Simulation summary

When a B interstitial in ordered Hf0.5Zr0.5O2 [Cmmm, orthorhombic] is calculated with hybrid DFT (HSE06), the distance from the B atom to its nearest neighbour, O (charge +3) is 1.50 Å, the distance from the B atom to its nearest neighbour, O (charge -3) is 1.56 Å and the distance from the B atom to its nearest neighbour, O (charge -5) is 1.58 Å.
When a B dopant on an O site in rhombohedral TiBaO3 is calculated with hybrid DFT (HSE06) (remark: this charge state isn't settled), the distance from the B atom to its nearest neighbour, O (charge +5) is 1.37 Å, the displacement of the B atom from the lattice site (charge +5) is 2.45 Å, the distance from the B atom to its nearest neighbour, O (charge +4) is 1.37 Å, the displacement of the B atom from the lattice site (charge +4) is 2.50 Å, the distance from the B atom to its nearest neighbour, Ti (charge -2) is 2.04 Å and the displacement of the B atom from the lattice site (charge -2) is 0.06 Å.
We ran DD-RSH-CAM on B on F's site in rhombohedral YOF [R-3m] and found that its distance from the B atom to its nearest neighbour, O (charge 0) is 1.47 Å, its displacement of the B atom from the lattice site (charge 0) is 1.02 Å, its distance from the B atom to its nearest neighbour, Y (charge -2) is 2.35 Å, its displacement of the B atom from the lattice site (charge -2) is 0.01 Å, its distance from the B atom to its nearest neighbour, Y (charge -3) is 2.25 Å and its displacement of the B atom from the lattice site (charge -3) is 0.03 Å.